* C on N's site with added H near the interface of SiO2 on the polar faces of GaN, 3.9 Å into the GaN from interface 1, the Ga face, (0001), of GaN against SiO2: HISS (remark: one site in one model; the same calculation in HSE06 missed its lab check) defect transition level (+1/0) above EV of GaN 0.25 eV
* substitutional C on the N site near the interface of Al2O3 on GaN(0001), 6.1 Å inside GaN from interface 2, Al2O3/GaN on the (000-1) N face: DFT-r2SCAN (remark: one site in one model; the same calculation in HSE06 missed its lab check) defect transition level (0/-1) above EV of GaN 0.43 eV
* gallium vacancy near the heterointerface of pseudomorphic Al0.25Ga0.75N grown on GaN(0001), Al0.25Ga0.75N side, 1.6 Å from interface 1, adjacent GaN (0001) with Ga polarity, 4 N bonded site: DFT-HSE06 (remark: one site in one model; the defect moves or rebonds away from this site; this method missed its lab check) defect transition level (+3/0) above EV of GaN 0.85 eV, energy from the +3/0 defect transition level up to the GaN CBM 2.36 eV, defect transition level (+3/0) above EV of Al0.25Ga0.75N 1.05 eV, energy from the +3/0 defect transition level up to the Al0.25Ga0.75N CBM 2.67 eV
* near-interface O vacancy in HfO2/GaN(0001), 0.8 Å into amorphous HfO2 from interface 1 (Ga face, (0001), of GaN): DFT-r2SCAN (remark: one site in one model; one charge is only metastable; includes a wider rearrangement of the stack; the same calculation in HSE06 missed its lab check) defect transition level (0/-1) above EV of GaN 3.64 eV
* an Al vacancy near the interface of pseudomorphic Al0.5Ga0.5N on GaN(0001), 1.6 Å into the Al0.5Ga0.5N from interface 1, the Ga face, (0001), of GaN against Al0.5Ga0.5N, at a site bonded to 4 N: HISS (remark: one site in one model; a metastable level in HSE06; a broken-symmetry spin state; the same calculation in HSE06 missed its lab check) defect transition level (+1/0) above EV of GaN 1.42 eV
* F_N defect near the interface of Si3N4 with the polar faces of GaN, 3.2 Å inside GaN from interface 1, Si3N4/GaN on the (0001) Ga face: HISS (remark: one site in one model; a metastable level in HSE06; the same calculation in HSE06 missed its lab check) defect transition level (+2/+1) above EV of GaN 3.13 eV, defect transition level (+1/0) above EV of GaN 2.86 eV
* V_GaH_3 complex near the Al2SiO5/GaN(0001) interface, 3.5 Å inside GaN from interface 1, Al2SiO5/GaN on the (0001) Ga face: DFT-r2SCAN (remark: one site in one model; one charge is only metastable; includes a wider rearrangement of the stack; an unsure charge correction; its depth differs with its charge; the same calculation in HSE06 missed its lab check) defect transition level (+2/+1) above EV of GaN -1.52 eV